Eu2H3Cl (P-3m1); r2SCAN meta-GGA; average partial charge on europium by Bader partitioning: 1.45 e; average partial charge on hydrogen by Bader partitioning: -0.68 e; average partial charge on chlorine by Bader partitioning: -0.85 e
La2AgIn3 (Cm); r2SCAN meta-GGA; average partial charge on lanthanum by Bader partitioning: 1.37 e; average partial charge on silver by Bader partitioning: -0.82 e; average partial charge on indium by Bader partitioning: -0.64 e